Computed values

r2SCAN shifted to the HSE06 gap run on SrMnS2 in Cmcm finished: refractive index at 589 nm (along a) = 2.40, refractive index at 589 nm (along b) = 2.41, refractive index at 589 nm (along c) = 2.34
r2SCAN shifted to the HSE06 gap run on monoclinic Ho4TiO4Se4 in C2/m finished: refractive index at 589 nm (along b) = 1.93, refractive index at 589 nm (at 8° from c) = 2.55, refractive index at 589 nm (nearly perpendicular to the bc plane) = 2.62